Simulation summary

* NaSrLaBr6 (P3, #143): G0W0+BSE (remark: doubtful) lowest direct exciton binding energy 0.962 eV, lowest bright exciton energy 5.750 eV, refractive index n at 589 nm with electron-hole interaction 1.930
* GaNbO4 (C2/m, #12), +1.5% strain applied along the [100] axis: HSE06+BSE lowest direct exciton binding energy 1.009 eV, lowest bright exciton energy 4.780 eV, refractive index n at 589 nm with electron-hole interaction 2.151